First-principles data

crystal & system & method & remark & core-level C 1s binding energy (from the vacuum level of the adsorbate-free surface, calibrated to one measured line) [eV] \\
\hline
α-cristobalite SiO2 (101) with a trimethylsiloxy grafting density of 2.4 nm⁻² and a surface OH density of 2.4 nm⁻² & C atom (in CH2; bonded to 2 H, and to C and Si of the surface) of reacted CH2 (turned into C2H5 (with CH3 from the slab, on Si)), areal coverage of 0.61 per square nanometer & HSE06 ΔSCF on r²SCAN+rVV10 geometries & its lab check passed, but had no case like this; one of several forms of this termination; other products may be lower & 288.85 \\